Formula; Symmetry; Case; Functional; Result
Al₄Pt₂MoTi; Pmmm; -; PBEsol+DMFT; "largest local d moment surviving at long times in the paramagnet 0.353 μ_B; instantaneous d-shell moment (maximum over sites) 1.725 μ_B; mass enhancement factor 1.205"
Ni₃S; Cmcm; -; PBEsol+DMFT; "largest local d moment surviving at long times in the paramagnet 0.199 μ_B; instantaneous d-shell moment (maximum over sites) 0.999 μ_B; mass enhancement factor 1.769"
CaFeOTe; P21/m; on the lattice of CaFeOSe; PBEsol+DMFT; "largest local d moment surviving at long times in the paramagnet 3.734 μ_B; instantaneous d-shell moment (maximum over sites) 3.775 μ_B"
Ti2Pt2GeSi; P-4m2; -; PBEsol+DMFT; "largest local d moment surviving at long times in the paramagnet 0.042 μ_B; instantaneous d-shell moment (maximum over sites) 1.579 μ_B"
NiMg; R-3m; -; PBEsol+DMFT; "largest local d moment surviving at long times in the paramagnet 0.121 μ_B; instantaneous d-shell moment (maximum over sites) 0.920 μ_B; mass enhancement factor 1.407"